Computed values

Calculations on Mg2Pd6P (Immm) with r²SCAN (remark: elastically unstable) yield an elastic constant C11 of 165 GPa, an elastic constant C12 of 146 GPa, an elastic constant C13 of 109 GPa, an elastic constant C22 of 153 GPa, an elastic constant C23 of 121 GPa and an elastic constant C33 of 190 GPa.
With r²SCAN, we obtain for TiNi6Al6 (Immm) an elastic constant C44 of 66.4 GPa, an elastic constant C55 of 101 GPa and an elastic constant C66 of 72.7 GPa.
With r²SCAN, we obtain for Ca7Cu17O24 (Pm) an elastic constant C46 of 1.4 GPa.
With r2SCAN+rVV10, we obtain for C12H22CdCl2N4S2 (P-1) an elastic constant C45 of -2.1 GPa, an elastic constant C46 of -2.6 GPa and an elastic constant C56 of 1.2 GPa.